Relaxed structures from a DFT study of these cases:
- a 2-atom Ti cluster on bare monoclinic HfO2(-111)
- a single Ti adatom on bare monoclinic HfO2(-111)
- a 3-atom Ti cluster on bare monoclinic HfO2(-111)
- a 4-atom Ti cluster on bare monoclinic HfO2(-111)
- a 5-atom Ti cluster on bare monoclinic HfO2(-111)
- a 6-atom Ti cluster on bare monoclinic HfO2(-111)

They can include metastable forms and reference structures, such as a clean host or a free molecule. Learned potentials proposed many of the starting structures, and made any amorphous part.

A slab (Hf36O72Ti2, net moment 2 μB), relaxed in r2SCAN+rVV10 with the first 36 atoms held:
110
Lattice="11.8704 0 0 -4.9449 11.0328 0 0 0 27.3" pbc="T T F"
O 7.924 3.174 2
O 2.319 6.852 2
O -3.286 10.529 2
O 10.59 0.416 2.448
O 4.985 4.093 2.448
O -0.62 7.771 2.448
O 4.385 0.5 2.553
O -1.22 4.177 2.553
O 5.045 7.855 2.553
O 8.164 0.628 2.949
Hf 9.442 2.306 2.904
O 2.559 4.306 2.949
Hf 3.837 5.984 2.904
O -3.046 7.983 2.949
Hf -1.768 9.662 2.904
O 1.771 1.988 3.136
O 8.036 5.665 3.136
O 2.431 9.343 3.136
Hf 3.79 2.556 3.16
Hf -1.815 6.234 3.16
Hf 4.451 9.911 3.16
Hf 6.25 0.095 3.445
Hf 0.579 0.316 3.425
Hf 0.645 3.772 3.445
Hf 6.844 3.994 3.425
Hf 6.91 7.45 3.445
Hf 1.239 7.671 3.425
O 5.826 2.098 3.943
O 0.221 5.776 3.943
O 6.486 9.454 3.943
O -0.571 2.208 4.154
O 5.695 5.886 4.154
O 0.09 9.564 4.154
O 8.513 3.06 4.492
O 2.908 6.738 4.492
O -2.697 10.416 4.492
O 3.731 2.891 5.137
O -1.865 6.569 5.133
O 4.384 10.26 5.118
O 6.635 0.172 5.498
O 1.036 3.856 5.5
O 7.297 7.527 5.5
O 0.24 0.273 5.728
O 6.481 3.944 5.731
O 0.89 7.616 5.734
Hf 5.508 2.017 6.05
Hf -0.124 5.693 6.035
Hf 6.126 9.4 6.033
O 4.221 0.424 6.213
O -1.401 4.115 6.209
O 4.875 7.774 6.189
Hf -0.28 2.247 6.275
Hf 5.977 5.919 6.277
Hf 0.369 9.599 6.258
Hf 8.508 3.516 6.502
Hf 2.943 7.199 6.478
Hf -2.669 10.886 6.5
O 9.659 1.696 6.568
O 4.03 5.346 6.587
O -1.566 9.017 6.571
Hf -2.846 7.43 6.733
Hf 8.392 0.128 6.766
Hf 2.763 3.739 6.756
O 2.416 9.194 7.037
O 1.778 1.817 7.079
O 8.013 5.512 7.055
O 7.226 1.926 7.279
O 1.615 5.598 7.293
O -3.985 9.281 7.275
O 4.495 2.88 7.649
O 5.151 10.241 7.586
O -1.081 6.551 7.659
O -0.176 2.797 8.253
O 5.99 6.383 8.309
O 0.381 10.03 8.305
O 8.813 3.572 8.628
O 3.24 7.282 8.617
O -2.332 10.912 8.636
O -3.178 7.381 8.814
O 8.057 0.018 8.859
O 2.409 3.681 8.873
Hf 2.104 9.084 9.18
Hf 1.338 1.76 9.34
Hf 7.65 5.445 9.339
Hf 2.007 5.689 9.34
Hf -3.594 9.343 9.326
O 0.248 0.063 9.499
Hf 7.669 2.016 9.556
Hf 4.452 3.195 9.614
O 6.456 3.782 9.629
Hf -1.129 6.974 9.612
O 0.884 7.517 9.594
Hf -1.283 3.685 9.707
Hf 5.149 10.466 9.661
O 5.628 1.455 9.805
Hf 5.082 7.095 9.926
O 6.369 8.764 9.899
Hf -0.528 10.845 9.867
O 0.153 5.214 10
O 3.859 5.295 10.24
O 3.192 1.673 10.343
O -2.343 5.468 10.263
O -1.701 8.965 10.255
O 3.785 9.001 10.488
O -0.062 2.376 10.813
O 6.59 6.228 10.803
O 1.193 10.045 10.803
Ti 10.026 1.617 11.475
O 8.045 1.499 11.583
Ti 2.98 10.642 11.617

A slab (Hf36O72Ti2, net moment 4 μB), relaxed in PBEsol with the first 36 atoms held:
110
Lattice="11.8704 0 0 -4.9449 11.0328 0 0 0 27.3" pbc="T T F"
O 7.924 3.174 2
O 2.319 6.852 2
O -3.286 10.529 2
O 10.59 0.416 2.448
O 4.985 4.093 2.448
O -0.62 7.771 2.448
O 4.385 0.5 2.553
O -1.22 4.177 2.553
O 5.045 7.855 2.553
O 8.164 0.628 2.949
Hf 9.442 2.306 2.904
O 2.559 4.306 2.949
Hf 3.837 5.984 2.904
O -3.046 7.983 2.949
Hf -1.768 9.662 2.904
O 1.771 1.988 3.136
O 8.036 5.665 3.136
O 2.431 9.343 3.136
Hf 3.79 2.556 3.16
Hf -1.815 6.234 3.16
Hf 4.451 9.911 3.16
Hf 6.25 0.095 3.445
Hf 0.579 0.316 3.425
Hf 0.645 3.772 3.445
Hf 6.844 3.994 3.425
Hf 6.91 7.45 3.445
Hf 1.239 7.671 3.425
O 5.826 2.098 3.943
O 0.221 5.776 3.943
O 6.486 9.454 3.943
O -0.571 2.208 4.154
O 5.695 5.886 4.154
O 0.09 9.564 4.154
O 8.513 3.06 4.492
O 2.908 6.738 4.492
O -2.697 10.416 4.492
O 3.724 2.896 5.121
O -1.864 6.563 5.132
O 4.389 10.25 5.137
O 6.632 0.151 5.501
O 1.034 3.866 5.498
O 7.295 7.534 5.493
O 0.226 0.261 5.73
O 6.488 3.953 5.722
O 0.9 7.623 5.725
Hf 5.483 2.025 6.049
Hf -0.115 5.687 6.026
Hf 6.132 9.379 6.024
O 4.218 0.413 6.23
O -1.39 4.107 6.199
O 4.871 7.782 6.187
Hf -0.279 2.252 6.277
Hf 5.978 5.921 6.273
Hf 0.381 9.591 6.272
Hf 8.52 3.508 6.488
Hf 2.93 7.221 6.496
O -1.582 9.026 6.547
Hf -2.685 10.89 6.483
O 9.66 1.668 6.579
O 4.041 5.369 6.604
Hf -2.83 7.442 6.726
Hf 8.365 0.103 6.762
Hf 2.788 3.748 6.757
O 1.752 1.836 7.046
O 8.029 5.508 7.031
O 2.417 9.196 7.095
O 7.235 1.925 7.226
O 1.624 5.618 7.287
O -4.008 9.253 7.278
O 4.474 2.873 7.6
O -1.066 6.586 7.64
O 5.175 10.223 7.653
O -0.248 2.742 8.289
O 6.046 6.453 8.296
O 0.355 9.918 8.316
O 8.88 3.619 8.615
O 3.235 7.277 8.64
O -2.435 10.889 8.587
O -3.167 7.341 8.824
O 8.03 -0.001 8.855
O 2.4 3.687 8.867
Hf 7.78 5.417 9.239
Hf 1.373 1.773 9.338
Hf 2.005 5.707 9.335
Hf -3.639 9.324 9.323
Hf 7.713 2.031 9.414
O 6.412 3.819 9.383
Hf 2.087 9.171 9.369
O 0.215 0.072 9.638
O 5.624 1.415 9.591
Hf -1.108 6.915 9.605
Hf 5.129 10.561 9.616
Hf 4.391 3.206 9.655
O 0.104 5.176 9.829
O 0.914 7.517 9.781
Hf -0.669 10.775 9.786
Hf -1.182 3.481 9.893
Hf 5.061 7.098 9.866
O 6.381 8.749 9.947
O 9.648 1.544 10.103
O 3.835 5.332 10.248
O -1.76 8.961 10.234
O 3.246 1.582 10.308
O -2.291 5.419 10.324
O 3.929 9.023 10.349
O 0.347 2.606 10.781
O 6.526 5.969 10.838
O 1.031 10.25 10.858
Ti 6.518 3.969 11.428
Ti 6.041 1.27 11.515

A slab (Hf36O72Ti2, net moment 4 μB), relaxed in rev-vdW-DF2 with the first 36 atoms held:
110
Lattice="11.8704 0 0 -4.9449 11.0328 0 0 0 27.3" pbc="T T F"
O 7.924 3.174 2
O 2.319 6.852 2
O -3.286 10.529 2
O 10.59 0.416 2.448
O 4.985 4.093 2.448
O -0.62 7.771 2.448
O 4.385 0.5 2.553
O -1.22 4.177 2.553
O 5.045 7.855 2.553
O 8.164 0.628 2.949
Hf 9.442 2.306 2.904
O 2.559 4.306 2.949
Hf 3.837 5.984 2.904
O -3.046 7.983 2.949
Hf -1.768 9.662 2.904
O 1.771 1.988 3.136
O 8.036 5.665 3.136
O 2.431 9.343 3.136
Hf 3.79 2.556 3.16
Hf -1.815 6.234 3.16
Hf 4.451 9.911 3.16
Hf 6.25 0.095 3.445
Hf 0.579 0.316 3.425
Hf 0.645 3.772 3.445
Hf 6.844 3.994 3.425
Hf 6.91 7.45 3.445
Hf 1.239 7.671 3.425
O 5.826 2.098 3.943
O 0.221 5.776 3.943
O 6.486 9.454 3.943
O -0.571 2.208 4.154
O 5.695 5.886 4.154
O 0.09 9.564 4.154
O 8.513 3.06 4.492
O 2.908 6.738 4.492
O -2.697 10.416 4.492
O 3.72 2.898 5.136
O -1.869 6.561 5.147
O 4.386 10.255 5.152
O 6.637 0.153 5.515
O 1.038 3.867 5.513
O 7.301 7.536 5.507
O 6.486 3.951 5.743
O 0.895 7.619 5.746
O 0.222 0.26 5.751
Hf -0.114 5.689 6.048
Hf 6.131 9.383 6.046
Hf 5.483 2.028 6.071
O 4.217 0.412 6.248
O -1.392 4.105 6.227
O 4.868 7.782 6.205
Hf -0.278 2.252 6.304
Hf 5.977 5.922 6.296
Hf 0.382 9.59 6.294
Hf 8.52 3.5 6.511
Hf 2.928 7.217 6.518
Hf -2.687 10.885 6.504
O 9.658 1.662 6.603
O 4.04 5.364 6.626
O -1.584 9.021 6.563
Hf 8.361 0.092 6.794
Hf 2.786 3.738 6.787
Hf -2.831 7.435 6.754
O 1.753 1.833 7.076
O 8.027 5.504 7.065
O 2.419 9.194 7.118
O 7.227 1.919 7.269
O 1.617 5.61 7.327
O -4.015 9.25 7.317
O 4.478 2.864 7.643
O -1.063 6.579 7.684
O 5.177 10.213 7.698
O -0.254 2.726 8.337
O 6.035 6.448 8.338
O 0.347 9.904 8.355
O -2.424 10.887 8.622
O 8.876 3.612 8.658
O 3.233 7.275 8.677
O 2.401 3.677 8.915
O -3.168 7.336 8.867
O 3.079 11.025 8.905
Hf 7.771 5.416 9.286
Hf 1.378 1.774 9.4
O 6.41 3.819 9.444
Hf 1.999 5.702 9.388
Hf 2.083 9.165 9.431
Hf -3.64 9.32 9.376
Hf 7.693 2.026 9.476
O 0.216 0.072 9.691
O 5.621 1.41 9.654
Hf 4.397 3.207 9.716
Hf -1.116 6.907 9.665
Hf 5.126 10.557 9.676
Hf -0.668 10.767 9.843
O 0.095 5.161 9.872
Hf 5.058 7.094 9.93
O 0.909 7.508 9.852
Hf -1.191 3.469 9.955
O 6.381 8.743 10.007
O 9.636 1.536 10.182
O 3.827 5.328 10.319
O -1.769 8.956 10.309
O 3.249 1.571 10.398
O -2.308 5.411 10.4
O 3.921 9.015 10.429
O 0.354 2.608 10.853
O 6.531 5.976 10.902
O 1.028 10.232 10.921
Ti 6.524 3.957 11.537
Ti 6.009 1.296 11.624

A slab (Hf36O72Ti3, net moment 2 μB), relaxed in r2SCAN+rVV10 with the first 36 atoms held:
111
Lattice="11.8704 0 0 -4.9449 11.0328 0 0 0 27.3" pbc="T T F"
O 7.924 3.174 2
O 2.319 6.852 2
O -3.286 10.529 2
O 10.59 0.416 2.448
O 4.985 4.093 2.448
O -0.62 7.771 2.448
O 4.385 0.5 2.553
O -1.22 4.177 2.553
O 5.045 7.855 2.553
O 8.164 0.628 2.949
Hf 9.442 2.306 2.904
O 2.559 4.306 2.949
Hf 3.837 5.984 2.904
O -3.046 7.983 2.949
Hf -1.768 9.662 2.904
O 1.771 1.988 3.136
O 8.036 5.665 3.136
O 2.431 9.343 3.136
Hf 3.79 2.556 3.16
Hf -1.815 6.234 3.16
Hf 4.451 9.911 3.16
Hf 6.25 0.095 3.445
Hf 0.579 0.316 3.425
Hf 0.645 3.772 3.445
Hf 6.844 3.994 3.425
Hf 6.91 7.45 3.445
Hf 1.239 7.671 3.425
O 5.826 2.098 3.943
O 0.221 5.776 3.943
O 6.486 9.454 3.943
O -0.571 2.208 4.154
O 5.695 5.886 4.154
O 0.09 9.564 4.154
O 8.513 3.06 4.492
O 2.908 6.738 4.492
O -2.697 10.416 4.492
O 3.731 2.887 5.135
O -1.884 6.575 5.128
O 4.403 10.242 5.13
O 6.638 0.177 5.495
O 1.024 3.821 5.499
O 7.305 7.544 5.505
O 0.241 0.269 5.73
O 6.49 3.947 5.734
O 0.881 7.634 5.723
Hf 5.479 2.026 6.027
Hf 6.158 9.371 6.029
Hf -0.127 5.71 6.052
O 4.216 0.427 6.194
O -1.389 4.099 6.234
O 4.886 7.787 6.208
Hf -0.283 2.235 6.27
Hf 5.982 5.934 6.302
Hf 0.37 9.593 6.275
Hf 8.524 3.55 6.487
Hf 2.926 7.189 6.481
Hf -2.666 10.899 6.503
O 9.627 1.68 6.55
O 4.048 5.339 6.569
O -1.563 9.041 6.603
Hf 8.38 0.093 6.717
Hf 2.763 3.771 6.748
Hf -2.818 7.419 6.77
O 2.436 9.186 7.03
O 1.759 1.839 7.098
O 8.007 5.527 7.064
O 1.623 5.603 7.202
O 7.203 1.915 7.276
O -3.982 9.292 7.299
O -1.124 6.548 7.631
O 5.209 10.285 7.631
O 4.531 2.865 7.657
O -0.303 2.591 8.313
O 5.948 6.352 8.339
O 0.445 10.104 8.304
O 8.773 3.541 8.59
O 3.303 7.266 8.593
O -2.354 10.935 8.638
O 8.041 0.011 8.809
O 2.469 3.693 8.835
O -3.201 7.36 8.889
Hf 2.184 9.093 9.234
Hf 7.575 1.981 9.323
Hf -3.594 9.38 9.345
Hf 1.425 1.831 9.378
Hf 7.593 5.479 9.384
Hf 2.028 5.726 9.376
O 0.807 7.506 9.408
Hf 4.47 3.157 9.629
O 0.029 5.09 9.643
Hf 5.168 10.64 9.589
O 6.469 3.752 9.698
Hf -1.197 6.869 9.699
O 0.27 0.171 9.764
Hf -1.325 3.447 9.785
O 6.363 8.871 9.821
O 5.71 1.39 9.917
Hf -0.532 10.75 9.877
Hf 5.034 7.244 9.951
O 9.456 1.627 10.232
O 9.492 5.264 10.336
O -1.753 8.995 10.258
O 3.981 9.166 10.294
O 3.264 1.651 10.357
O 3.957 5.164 10.376
O 6.584 6.336 10.816
O 0.97 9.679 10.849
O 0.345 2.84 10.854
Ti 1.107 7.67 11.505
Ti 0.559 4.867 11.641
Ti 2.918 5.693 11.975

A slab (Hf36O72Ti3, net moment 2 μB), relaxed in r2SCAN+rVV10 with the first 36 atoms held:
111
Lattice="11.8704 0 0 -4.9449 11.0328 0 0 0 27.3" pbc="T T F"
O 7.924 3.174 2
O 2.319 6.852 2
O -3.286 10.529 2
O 10.59 0.416 2.448
O 4.985 4.093 2.448
O -0.62 7.771 2.448
O 4.385 0.5 2.553
O -1.22 4.177 2.553
O 5.045 7.855 2.553
O 8.164 0.628 2.949
Hf 9.442 2.306 2.904
O 2.559 4.306 2.949
Hf 3.837 5.984 2.904
O -3.046 7.983 2.949
Hf -1.768 9.662 2.904
O 1.771 1.988 3.136
O 8.036 5.665 3.136
O 2.431 9.343 3.136
Hf 3.79 2.556 3.16
Hf -1.815 6.234 3.16
Hf 4.451 9.911 3.16
Hf 6.25 0.095 3.445
Hf 0.579 0.316 3.425
Hf 0.645 3.772 3.445
Hf 6.844 3.994 3.425
Hf 6.91 7.45 3.445
Hf 1.239 7.671 3.425
O 5.826 2.098 3.943
O 0.221 5.776 3.943
O 6.486 9.454 3.943
O -0.571 2.208 4.154
O 5.695 5.886 4.154
O 0.09 9.564 4.154
O 8.513 3.06 4.492
O 2.908 6.738 4.492
O -2.697 10.416 4.492
O 3.744 2.888 5.129
O -1.876 6.567 5.135
O 4.384 10.255 5.129
O 6.645 0.188 5.505
O 1.032 3.855 5.494
O 7.29 7.501 5.501
O 0.219 0.278 5.724
O 6.507 3.947 5.729
O 0.885 7.625 5.733
Hf 5.499 2.015 6.029
Hf -0.127 5.705 6.026
Hf 6.138 9.387 6.055
O 4.225 0.433 6.206
O -1.389 4.104 6.192
O 4.875 7.776 6.227
Hf -0.289 2.237 6.275
Hf 5.981 5.913 6.269
Hf 0.377 9.612 6.3
Hf 8.545 3.542 6.5
O 4.022 5.357 6.548
Hf 2.918 7.229 6.485
Hf -2.68 10.867 6.482
O 9.649 1.683 6.606
O -1.557 9.018 6.567
Hf 2.775 3.772 6.713
Hf 8.394 0.061 6.773
Hf -2.843 7.453 6.751
O 1.778 1.829 7.029
O 8.027 5.515 7.099
O 2.4 9.205 7.067
O -3.983 9.283 7.208
O 7.23 1.936 7.298
O 1.597 5.593 7.272
O 4.549 2.928 7.629
O 5.138 10.215 7.64
O -1.075 6.543 7.655
O -0.209 2.761 8.301
O 5.967 6.276 8.309
O 0.342 10.04 8.336
O 8.859 3.579 8.637
O 3.174 7.211 8.584
O -2.302 10.942 8.595
O 2.439 3.691 8.804
O -3.134 7.378 8.837
O 8.011 0.009 8.891
Hf 1.526 1.741 9.234
Hf 7.619 2.024 9.344
Hf 1.972 5.658 9.319
O 0.138 0.161 9.401
Hf 7.697 5.506 9.365
Hf 1.983 9.164 9.385
Hf -3.587 9.414 9.391
Hf 4.512 3.29 9.584
Hf -1.13 6.839 9.629
O 0.87 7.433 9.685
O 6.298 8.763 9.654
Hf 5.071 10.549 9.71
O 5.707 1.518 9.824
O 6.54 3.85 9.752
Hf 4.933 7.125 9.779
Hf -1.193 3.405 9.871
O 0.108 5.072 9.919
Hf -0.576 10.927 9.945
O 3.851 5.305 10.235
O 9.463 1.639 10.263
O 3.33 1.816 10.287
O -2.337 5.328 10.35
O 3.878 8.941 10.319
O -1.631 8.826 10.399
O 0.313 2.345 10.849
O 6.613 6.503 10.849
O 0.973 10.017 10.817
Ti 0.465 0.376 11.505
Ti 6.804 8.467 11.637
Ti -2.72 9.323 11.972

A slab (Hf36O72Ti3, net moment 2 μB), relaxed in r2SCAN+rVV10 with the first 36 atoms held:
111
Lattice="11.8704 0 0 -4.9449 11.0328 0 0 0 27.3" pbc="T T F"
O 7.924 3.174 2
O 2.319 6.852 2
O -3.286 10.529 2
O 10.59 0.416 2.448
O 4.985 4.093 2.448
O -0.62 7.771 2.448
O 4.385 0.5 2.553
O -1.22 4.177 2.553
O 5.045 7.855 2.553
O 8.164 0.628 2.949
Hf 9.442 2.306 2.904
O 2.559 4.306 2.949
Hf 3.837 5.984 2.904
O -3.046 7.983 2.949
Hf -1.768 9.662 2.904
O 1.771 1.988 3.136
O 8.036 5.665 3.136
O 2.431 9.343 3.136
Hf 3.79 2.556 3.16
Hf -1.815 6.234 3.16
Hf 4.451 9.911 3.16
Hf 6.25 0.095 3.445
Hf 0.579 0.316 3.425
Hf 0.645 3.772 3.445
Hf 6.844 3.994 3.425
Hf 6.91 7.45 3.445
Hf 1.239 7.671 3.425
O 5.826 2.098 3.943
O 0.221 5.776 3.943
O 6.486 9.454 3.943
O -0.571 2.208 4.154
O 5.695 5.886 4.154
O 0.09 9.564 4.154
O 8.513 3.06 4.492
O 2.908 6.738 4.492
O -2.697 10.416 4.492
O 3.73 2.888 5.135
O -1.882 6.578 5.128
O 4.404 10.243 5.13
O 6.638 0.178 5.495
O 1.025 3.822 5.499
O 7.304 7.544 5.505
O 0.24 0.269 5.729
O 6.49 3.947 5.734
O 0.88 7.634 5.723
Hf 5.48 2.027 6.027
Hf 6.158 9.371 6.029
Hf -0.127 5.71 6.052
O 4.217 0.427 6.194
O -1.389 4.099 6.229
O 4.886 7.787 6.207
Hf -0.283 2.235 6.27
Hf 5.982 5.934 6.303
Hf 0.37 9.593 6.274
Hf 8.525 3.552 6.487
Hf 2.926 7.19 6.481
Hf -2.665 10.898 6.502
O 9.628 1.68 6.55
O 4.048 5.338 6.57
O -1.563 9.04 6.603
Hf 8.38 0.094 6.715
Hf 2.763 3.771 6.747
Hf -2.819 7.419 6.769
O 2.436 9.185 7.03
O 1.76 1.837 7.098
O 8.008 5.527 7.063
O 1.624 5.604 7.202
O 7.204 1.917 7.274
O -3.982 9.291 7.298
O -1.124 6.548 7.632
O 5.207 10.281 7.632
O 4.531 2.862 7.656
O -0.299 2.599 8.312
O 5.951 6.356 8.339
O 0.447 10.107 8.304
O 8.778 3.539 8.59
O 3.307 7.267 8.593
O -2.352 10.935 8.637
O 8.041 0.012 8.806
O 2.469 3.692 8.834
O -3.201 7.362 8.888
Hf 2.184 9.093 9.233
Hf 7.578 1.981 9.322
Hf -3.594 9.381 9.344
Hf 1.428 1.831 9.375
Hf 7.589 5.484 9.388
Hf 2.03 5.726 9.377
O 0.809 7.504 9.407
Hf 4.473 3.156 9.628
O 0.03 5.09 9.648
Hf 5.168 10.644 9.587
O 6.472 3.753 9.693
Hf -1.198 6.87 9.698
O 0.27 0.173 9.754
Hf -1.324 3.45 9.783
O 6.364 8.874 9.828
O 5.712 1.389 9.917
Hf -0.533 10.75 9.877
Hf 5.03 7.251 9.952
O 9.457 1.626 10.234
O 9.492 5.268 10.334
O -1.754 8.996 10.26
O 3.981 9.169 10.292
O 3.266 1.647 10.353
O 3.96 5.158 10.375
O 6.581 6.337 10.819
O 0.348 2.839 10.854
O 0.97 9.677 10.85
Ti 1.115 7.675 11.504
Ti 0.568 4.851 11.642
Ti 2.933 5.689 11.975

A slab (Hf36O72Ti3, net moment 2 μB), relaxed in r2SCAN+rVV10 with the first 36 atoms held:
111
Lattice="11.8704 0 0 -4.9449 11.0328 0 0 0 27.3" pbc="T T F"
O 7.924 3.174 2
O 2.319 6.852 2
O -3.286 10.529 2
O 10.59 0.416 2.448
O 4.985 4.093 2.448
O -0.62 7.771 2.448
O 4.385 0.5 2.553
O -1.22 4.177 2.553
O 5.045 7.855 2.553
O 8.164 0.628 2.949
Hf 9.442 2.306 2.904
O 2.559 4.306 2.949
Hf 3.837 5.984 2.904
O -3.046 7.983 2.949
Hf -1.768 9.662 2.904
O 1.771 1.988 3.136
O 8.036 5.665 3.136
O 2.431 9.343 3.136
Hf 3.79 2.556 3.16
Hf -1.815 6.234 3.16
Hf 4.451 9.911 3.16
Hf 6.25 0.095 3.445
Hf 0.579 0.316 3.425
Hf 0.645 3.772 3.445
Hf 6.844 3.994 3.425
Hf 6.91 7.45 3.445
Hf 1.239 7.671 3.425
O 5.826 2.098 3.943
O 0.221 5.776 3.943
O 6.486 9.454 3.943
O -0.571 2.208 4.154
O 5.695 5.886 4.154
O 0.09 9.564 4.154
O 8.513 3.06 4.492
O 2.908 6.738 4.492
O -2.697 10.416 4.492
O 3.737 2.893 5.129
O -1.87 6.567 5.132
O 4.39 10.255 5.125
O 6.634 0.168 5.497
O 1.033 3.864 5.498
O 7.296 7.527 5.504
O 0.23 0.269 5.738
O 6.491 3.944 5.733
O 0.884 7.615 5.723
Hf 5.509 2.017 6.04
Hf -0.128 5.698 6.032
Hf 6.123 9.397 6.051
O 4.221 0.427 6.216
O -1.397 4.113 6.208
O 4.877 7.771 6.194
Hf 0.36 9.596 6.25
Hf -0.274 2.251 6.286
Hf 5.983 5.912 6.273
Hf 8.526 3.516 6.519
Hf 2.944 7.199 6.469
Hf -2.676 10.894 6.498
O 9.666 1.685 6.588
O 4.034 5.351 6.578
O -1.578 9.02 6.552
Hf 2.766 3.744 6.739
Hf -2.846 7.434 6.738
Hf 8.398 0.114 6.762
O 2.402 9.185 7.024
O 1.777 1.832 7.051
O 8.028 5.508 7.063
O 7.232 1.921 7.267
O 1.62 5.61 7.282
O -3.992 9.282 7.285
O 4.505 2.892 7.628
O -1.084 6.574 7.647
O 5.143 10.21 7.635
O -0.194 2.804 8.267
O 6 6.349 8.305
O 0.359 9.995 8.302
O 3.234 7.293 8.613
O -2.341 10.893 8.62
O 8.801 3.574 8.668
O 2.437 3.695 8.846
O -3.185 7.373 8.83
O 3.076 11.019 8.824
Hf 2.088 9.083 9.161
Hf 7.69 5.416 9.337
Hf 2.011 5.7 9.323
Hf -3.618 9.361 9.33
Hf 1.362 1.809 9.374
Hf 7.598 1.976 9.494
O 0.25 0.096 9.588
Hf 4.452 3.202 9.592
O 6.445 3.771 9.64
Hf -1.139 6.958 9.605
O 0.886 7.513 9.635
O 5.629 1.434 9.703
Hf 5.13 10.556 9.726
Hf -1.197 3.598 9.843
Hf -0.568 10.835 9.847
O 0.124 5.218 9.878
Hf 5.104 7.08 9.902
O 6.316 8.792 9.851
O 9.773 1.594 9.959
O 3.859 5.303 10.233
O 3.246 1.662 10.333
O -2.317 5.441 10.299
O -1.727 8.976 10.261
O 3.751 9.03 10.474
O 0.287 2.63 10.8
O 6.609 6.237 10.794
O 1.134 10.04 10.809
Ti 2.859 10.423 11.76
Ti 9.422 1.563 11.871
Ti 5.112 10.377 13.008

A slab (Hf36O72Ti3, net moment 4 μB), relaxed in r2SCAN+rVV10 with the first 36 atoms held:
111
Lattice="11.8704 0 0 -4.9449 11.0328 0 0 0 27.3" pbc="T T F"
O 7.924 3.174 2
O 2.319 6.852 2
O -3.286 10.529 2
O 10.59 0.416 2.448
O 4.985 4.093 2.448
O -0.62 7.771 2.448
O 4.385 0.5 2.553
O -1.22 4.177 2.553
O 5.045 7.855 2.553
O 8.164 0.628 2.949
Hf 9.442 2.306 2.904
O 2.559 4.306 2.949
Hf 3.837 5.984 2.904
O -3.046 7.983 2.949
Hf -1.768 9.662 2.904
O 1.771 1.988 3.136
O 8.036 5.665 3.136
O 2.431 9.343 3.136
Hf 3.79 2.556 3.16
Hf -1.815 6.234 3.16
Hf 4.451 9.911 3.16
Hf 6.25 0.095 3.445
Hf 0.579 0.316 3.425
Hf 0.645 3.772 3.445
Hf 6.844 3.994 3.425
Hf 6.91 7.45 3.445
Hf 1.239 7.671 3.425
O 5.826 2.098 3.943
O 0.221 5.776 3.943
O 6.486 9.454 3.943
O -0.571 2.208 4.154
O 5.695 5.886 4.154
O 0.09 9.564 4.154
O 8.513 3.06 4.492
O 2.908 6.738 4.492
O -2.697 10.416 4.492
O 3.741 2.898 5.122
O -1.876 6.561 5.138
O 4.379 10.229 5.131
O 6.631 0.159 5.496
O 1.032 3.865 5.502
O 7.299 7.526 5.509
O 0.242 0.272 5.732
O 6.485 3.945 5.743
O 0.887 7.623 5.725
Hf 5.518 2.013 6.041
Hf -0.131 5.7 6.031
Hf 6.117 9.409 6.062
O 4.214 0.425 6.216
O -1.376 4.107 6.246
O 4.877 7.781 6.216
Hf -0.3 2.253 6.311
Hf 5.997 5.917 6.283
Hf 0.361 9.6 6.251
O 9.644 1.678 6.492
Hf 8.523 3.508 6.523
Hf 2.945 7.207 6.476
Hf -2.678 10.875 6.471
O 4.042 5.358 6.588
O -1.584 9.025 6.559
Hf 2.78 3.766 6.706
Hf 8.409 0.122 6.765
Hf -2.853 7.427 6.754
O 1.781 1.841 7.032
O 2.399 9.187 7.045
O 8.037 5.502 7.082
O 7.224 1.905 7.265
O 1.616 5.614 7.281
O -4 9.281 7.306
O 4.473 2.855 7.617
O -1.082 6.589 7.643
O 5.213 10.304 7.646
O 6.014 6.386 8.297
O 0.358 10.02 8.312
O -0.311 2.55 8.358
O 8.898 3.473 8.588
O 3.215 7.29 8.625
O -2.435 10.925 8.613
O 2.41 3.673 8.811
O 3.118 11.023 8.825
O -3.188 7.368 8.851
Hf 1.468 1.768 9.201
Hf 2.08 9.077 9.172
Hf 1.969 5.673 9.328
Hf 7.691 5.391 9.362
Hf -3.629 9.339 9.359
Hf 7.599 1.996 9.522
O 6.405 3.808 9.454
Hf 4.456 3.22 9.571
Hf -1.143 6.916 9.604
O 0.88 7.495 9.655
O 5.641 1.466 9.808
O 6.293 8.8 9.836
Hf 5.039 10.523 9.792
O 0.085 5.156 9.868
Hf 5.099 7.077 9.893
Hf -0.561 10.842 9.87
O 0.356 0.094 10.037
Hf -1.325 3.49 10.005
O 3.84 5.273 10.205
O -1.732 8.996 10.238
O 3.259 1.645 10.294
O -2.327 5.436 10.299
O 3.749 8.988 10.522
O 0.519 2.675 10.789
O 6.591 6.215 10.791
O 1.101 10.032 10.825
O 8.619 3.007 11.024
Ti -0.238 1.191 11.654
Ti 2.81 10.33 11.8
Ti 9.272 1.512 11.947
